Computed values

When an adsorption layer of OH on the (10$\bar{1}$1) facet of hexagonal MoSi$_{2}$ with silicon termination (lateral cell area: 1.07 nm²) is calculated with r²SCAN+rVV10//rev-vdW-DF2 (remark: not checked against measurements; the surface itself rearranges; at best metastable in rev-vdW-DF2), the E$_{f}$ per adsorbate at 16.9 nm⁻² (average, referenced to H$_{2}$O(g) and H$_{2}$(g)) is -1.04 eV.
We ran r²SCAN+rVV10//rev-vdW-DF2 on an adlayer of oxygen atoms on the Si/Ti-terminated (131) facet of TiSi$_{2}$ in the C54 structure (unit cell with a < b < c) (lateral cell area: 1.11 nm²) (remark: not checked against measurements; the surface itself rearranges; lies above a mixture of thinner and denser layers in rev-vdW-DF2) and found that its mean formation energy per adsorbate at 13.6 per nm², against O$_{2}$(g) is -4.02 eV.
When Si adatom layer on the (10$\bar{1}$5) face of ruthenium (lateral cell area: 1.35 nm²) is calculated with RPBE//rev-vdW-DF2 (remark: at best metastable in rev-vdW-DF2), the E$_{f}$ per adsorbate at 23.6 nm⁻² (average, referenced to SiH$_{4}$(g) and H$_{2}$(g)) is -0.32 eV.
We ran r²SCAN+rVV10//rev-vdW-DF2 on an adlayer of MoCp on Mo(321) (1.67 nm² cell) (remark: not checked against measurements; a forced packing, past saturation) and found that its average formation energy per adsorbate with respect to solid Mo, CH$_{4}$ gas and H$_{2}$ gas, 4.8 adsorbates/nm² is 5.50 eV.